DFT results

the aqueous cleavage of the Si-O bond of Si(OH)F2-OH by water (3 further explicit waters, in pure water, associative path) was studied in ωB97M-V/C-PCM//B3LYP-D4 (remark: this method missed its lab check), where its ΔG of the reactant complex vs. separated reactants (25 °C) equals 5.7 kJ/mol, its ΔG‡(TS1) vs. separated reactants (Si–O formation, 25 °C) equals 28.0 kJ/mol, its ΔG(separated reactants → intermediate adduct) at 25 °C equals 20.0 kJ/mol, its G(TS2) − ΣG(isolated reactants) for Si–O bond breaking with 2 H transfers at 25 °C equals 75.3 kJ/mol and its free energy of the product complex with respect to the isolated reactants at 25 °C equals 5.9 kJ/mol.

Within LC-ωPBE-D3(BJ)/SMD//B3LYP-D4, the cleavage of the Ge–O bond by aqueous F⁻ in the GeCl(OH)2-OGeH3 cluster model of GeO2 (3 extra explicit H2O, [etchant] = 1 M, associative pathway) (remark: this method missed its lab check) is found to have a ΔG of the reactant complex vs. separated reactants (25 °C) of 22.3 kJ/mol, a ΔG‡(TS1) vs. separated reactants (Ge–F formation, 25 °C) of 31.2 kJ/mol, a Gibbs free energy of the first intermediate (adduct) relative to the separated reactants at 25 °C of 2.3 kJ/mol, a relative free energy of TS2 at 25 °C (Ge-O bond formation, separated reactants taken as zero) of 43.2 kJ/mol, a ΔG of the second intermediate vs. separated reactants (adduct, 25 °C) of 33.1 kJ/mol and a ΔG(TS3, 2 H transfers) vs. separated reactants at 25 °C of 64.1 kJ/mol.

wet-chemical Si-Si bond oxidation by aqueous peracetic acid in a Si(SiH3)2F-SiH3 cluster representing silicon (stepwise oxidative pathway, 1 M etchant, 3 added explicit waters) was studied in ωB97M-V/SMD//B3LYP-D4 (remark: this method missed its lab check), where its ΔG of the reactant complex vs. separated reactants (25 °C) equals 22.5 kJ/mol, its ΔG(separated reactants → intermediate adduct) at 25 °C equals 45.3 kJ/mol, its Gibbs free energy change from the free reactants to the second transition state (Si–O bond forms as the Si–Si and O–O bonds break, with 2 hydrogen transfers) at 25 °C equals 79.2 kJ/mol and its free energy of the product complex with respect to the isolated reactants at 25 °C equals -502.5 kJ/mol.

Within LC-ωPBE-D3(BJ)/SMD//B3LYP-D4, neutral Si–O bond hydrolysis in Si(OSiH3)(OH)2–OSiH3 (SiO2 cluster model) in water (in neat water with 3 additional explicit waters, associative route) (remark: this method missed its lab check) is found to have a ΔG of the reactant complex vs. separated reactants (25 °C) of 11.7 kJ/mol, a Gibbs free energy of the first intermediate (adduct) relative to the separated reactants at 25 °C of 56.2 kJ/mol, a ΔG of the second intermediate vs. separated reactants (adduct, 25 °C) of 89.9 kJ/mol, a ΔG(separated reactants → adduct IM3) at 25 °C of 80.3 kJ/mol and a free energy of the product complex with respect to the isolated reactants at 25 °C of 26.9 kJ/mol.

HCl attack on a GeCl2(OH)-OGeH3 cluster representing GeO2 with Ge–O bond rupture in aqueous medium (3 more waters included explicitly, 1 mol dm⁻³ etchant with its components already associated, proceeds associatively) was studied in ωB97M-V/C-PCM//B3LYP-D4 (remark: this method missed its lab check), where its ΔG of the reactant complex vs. separated reactants (25 °C) equals 16.9 kJ/mol, its ΔG‡(TS1) vs. separated reactants (Ge–Cl formation, 25 °C) equals 33.9 kJ/mol, its Gibbs free energy of the first intermediate (adduct) relative to the separated reactants at 25 °C equals 31.3 kJ/mol, its ΔG of the second intermediate vs. separated reactants (adduct, 25 °C) equals 20.6 kJ/mol, its TS3 free energy vs. free reactants (Ge-O bond rupture, 25 °C) equals 34.0 kJ/mol and its free energy of the product complex with respect to the isolated reactants at 25 °C equals 23.1 kJ/mol.

HF attack on a Ga(OH)2(H2O)-NH2 cluster representing GaN with Ga–N bond rupture in aqueous medium (1 M etchant, 3 more waters treated explicitly, bond from the metal to the incoming group forms first) was studied in ωB97M-V/C-PCM//B3LYP-D4 (remark: this method missed its lab check; includes the metal's uptake of water; the metal may hold too few waters), where its ΔG of the reactant complex vs. separated reactants (25 °C) equals 19.2 kJ/mol, its Gibbs free energy of the first transition state (Ga-F bond formation and 3 H transfers) relative to the separated reactants at 25 °C equals 18.2 kJ/mol, its ΔG(INT) relative to isolated reactants (bond unbroken, new metal-bound group other than H₂O, T = 25 °C) equals -18.9 kJ/mol, its ΔG‡(TS2) with respect to the separated reactants for Ga–N bond scission at 25 °C equals 21.2 kJ/mol and its free energy of the product complex with respect to the isolated reactants at 25 °C equals -25.6 kJ/mol.

the aqueous cleavage of the B-N bond of B(OH)2-NHB(NH2)2 (a cluster model of boron nitride) by H3PO4 (3 extra explicit H2O, [etchant] = 1 M, associative pathway) was studied in ωB97M-V/C-PCM//B3LYP-D4 (remark: this method missed its lab check), where its ΔG of the reactant complex vs. separated reactants (25 °C) equals 14.3 kJ/mol, its ΔG‡(TS1) vs. separated reactants (B–O formation, 25 °C) equals 39.8 kJ/mol, its Gibbs free energy of the first intermediate (adduct) relative to the separated reactants at 25 °C equals 21.9 kJ/mol, its free energy of the hydrogen-transfer transition state TS2 with respect to the isolated reactants at 25 °C equals 34.8 kJ/mol, its ΔG of the second intermediate vs. separated reactants (adduct, 25 °C) equals -1.6 kJ/mol and its TS3 free energy vs. free reactants (B-N bond rupture, 25 °C) equals 27.3 kJ/mol.